## Si2N2O [Cmc21], Co on Si's site, charge +1, spin 3, about C1 symmetry, nucleus: Co with 1 O at 1.74 Å and 3 N at 1.80 to 1.91 Å, part of the defect and with the most spin
DFT-HSE06 results
remark: transition-metal guests' couplings missed their lab check; the orbital term is left out, and may be large
principal ⁵⁹Co hyperfine value (smallest in size): -69.5 MHz
principal ⁵⁹Co hyperfine value (middle in size): -114 MHz
principal ⁵⁹Co hyperfine value (largest in size): -127 MHz
core-polarization part of the isotropic ⁵⁹Co hyperfine coupling: -127 MHz

## monoclinic zirconium(IV) oxide, Co_Zr center, charge -2, spin 3/2, about C1 symmetry, nucleus: Co with 6 O at 2.06 to 2.32 Å, part of the defect and with the most spin
DFT-HSE06 results
remark: transition-metal guests' couplings missed their lab check; the orbital term is left out, and may be large
principal ⁵⁹Co hyperfine value (smallest in size): -144 MHz
principal ⁵⁹Co hyperfine value (middle in size): -175 MHz
principal ⁵⁹Co hyperfine value (largest in size): -205 MHz
core-polarization part of the isotropic ⁵⁹Co hyperfine coupling: -239 MHz